Calculated properties

## amorphous InGaZnO4 of low density (5.24 g/cm³), Zn atom (neighbours O at 1.97, 1.98 and 1.99 Å; nearest metal Ga at 2.89 Å; 1.79 Å from the defect) at an O vacancy holding one H (charge 0; as H on metal; the missing O was bonded to 1 Ga and 2 Zn; nearest metals Ga at 1.7 Å, Zn at 1.8 Å, Zn at 1.8 Å, In at 3.1 Å and Zn at 3.5 Å)
LAK on r2SCAN geometries results
remark: a learned potential made the glass; it may ionize in a larger cell; this form is never the stable one in HSE06
s-orbital spin population in the atom's PAW sphere: 0.064 electrons
α minus β p-electron population in the atom's PAW sphere: 0.048 electrons
atomic d spin population ρ_d within the PAW radius: 0.001 electrons